At the DFT (r2SCAN) level, WMnIrRh (space group No. 119) (remark: not the ground state) shows a density of states within about 0.2 eV of the Fermi energy of 0.698 states/eV per atom, an average Fermi velocity of 4.015 10⁵ m/s, a spin polarization near the Fermi level of -29.48 % and a maximum spin magnetic moment on a single atom of 3.645 μB.
According to HSE12+SOC, Mg3Hf2Ru (space group No. 123) has a density of states within about 0.2 eV of the Fermi energy of 0.710 states/eV per atom.
At the DFT (r2SCAN) level, Ti3Nb3Pt2 (space group No. 25) shows a density of states within about 0.2 eV of the Fermi energy of 0.601 states/eV per atom.
At the DFT (LDA) level, L12 HfPt3 shows a density of states within about 0.2 eV of the Fermi energy of 0.073 states/eV per atom.
According to DFT (r2SCAN), TiWSi (space group No. 129) has a density of states within about 0.2 eV of the Fermi energy of 0.644 states/eV per atom.
At the TPSS level, Sn3PbSi2 (space group No. 44) (+2.4% (100) biaxial strain) shows a density of states within about 0.2 eV of the Fermi energy of 0.134 states/eV per atom.
According to DFT (r2SCAN), W2Ag2CuAl3 (space group P4mm) has a density of states within about 0.2 eV of the Fermi energy of 0.492 states/eV per atom.
According to DFT (LDA), Mg6ZnAl (space group No. 38) has a density of states within about 0.2 eV of the Fermi energy of 0.362 states/eV per atom.
At the r2SCAN+SOC level, ZrPd2Au (space group No. 139) shows a density of states within about 0.2 eV of the Fermi energy of 0.322 states/eV per atom and an average Fermi velocity of 5.920 10⁵ m/s.
At the DFT (PBEsol) level, ordered In0.75Ga0.25 (space group No. 221) shows a density of states within about 0.2 eV of the Fermi energy of 0.483 states/eV per atom and an average Fermi velocity of 11.32 10⁵ m/s.
At the DFT (PBEsol) level, Ge2SiC (space group No. 115) (under 3 GPa) shows a density of states within about 0.2 eV of the Fermi energy of 0.065 states/eV per atom.
According to mBEEF, orthorhombic NiGe (space group Pnma) (+0.8% biaxial strain in the (010) plane) has a density of states within about 0.2 eV of the Fermi energy of 0.312 states/eV per atom.
At the optB88-vdW level, ScMnAsO (space group No. 129) shows a density of states within about 0.2 eV of the Fermi energy of 0.362 states/eV per atom, a spin polarization near the Fermi level of -37.23 % and a maximum spin magnetic moment on a single atom of 1.733 μB.
At the HSE03 level, Mn2FeSi (space group No. 216) (remark: not the ground state) shows a density of states within about 0.2 eV of the Fermi energy of 0.611 states/eV per atom, a spin polarization near the Fermi level of -61.93 % and a maximum spin magnetic moment on a single atom of 3.993 μB.
According to TPSS, ZrTa2MoB4 (space group Pmm2) has a density of states within about 0.2 eV of the Fermi energy of 0.212 states/eV per atom.
At the DFT (r2SCAN) level, Hf2SiO (space group No. 194) (+1% (0001) biaxial strain) shows a density of states within about 0.2 eV of the Fermi energy of 0.279 states/eV per atom, an E(ε) − E(0) of 2.171 meV/atom and an average of the two in-plane principal stresses (tension taken as positive) of 2.368 GPa.
According to r2SCAN+SOC, Sn2CGe (space group No. 186) (-2.4% (10-10) biaxial strain) has a density of states within about 0.2 eV of the Fermi energy of 0.144 states/eV per atom, an E(ε) − E(0) of 13.07 meV/atom and an average of the two in-plane principal stresses (tension taken as positive) of -4.123 GPa.
According to hybrid DFT (HSE06), LuNi2Si2 (space group No. 139) (uniaxial ε_[100] = +2%, ε_⊥ = 0) has a density of states within about 0.2 eV of the Fermi energy of 0.398 states/eV per atom, an E(ε) − E(0) of 4.258 meV/atom and a uniaxial tensile stress (negative in compression) of 4.705 GPa.
According to DFT (r2SCAN), Ti2NbCu6 (space group P6/mmm) has a density of states within about 0.2 eV of the Fermi energy of 0.496 states/eV per atom.
At the optB88-vdW level, La2NiZn (space group Fm-3m) shows a density of states within about 0.2 eV of the Fermi energy of 0.929 states/eV per atom and an average Fermi velocity of 3.861 10⁵ m/s.
According to BEEF-vdW, Li2AuGe (space group No. 216) has a density of states within about 0.2 eV of the Fermi energy of 0.272 states/eV per atom, an average Fermi velocity of 9.340 10⁵ m/s, a polarization-averaged intraband plasma energy of 6.445 eV and a ρ × λ (directional average) of 11.53 10⁻¹⁶ Ω m².
According to DFT (PBEsol), AgCuO2 (space group No. 53) has a density of states within about 0.2 eV of the Fermi energy of 0.502 states/eV per atom and a ΔE (vs. Pmmm phase) of 20.93 meV/atom.
At the M06-SX level, CaAuGe (space group P-6m2) shows a density of states within about 0.2 eV of the Fermi energy of 0.181 states/eV per atom and an average Fermi velocity of 11.29 10⁵ m/s.
According to HSE06+D3(BJ), WSnS2Se2 (space group P-6m2) has a density of states within about 0.2 eV of the Fermi energy of 0.207 states/eV per atom.